First-principles data

Within r2SCAN+rVV10, (001)-oriented polar orthorhombic Hf0.5Zr0.5O2 (space group Pca2_1) between short-circuited (110)-oriented tungsten electrodes (8 cation planes thick, ordered alloy, bcc W strained to fit the film, abrupt single-domain model, polarization counted from cubic fluorite, polarized from bottom to top, with one added O atom between cation planes 5 and 6 from the bottom, one per 79 Å², neutral cell) (remark: not checked against measurements; includes a change in the film far from the defect) is found to have a ΔEf(added O), O2 reference at 0 K, uncorrected of -1.14 eV.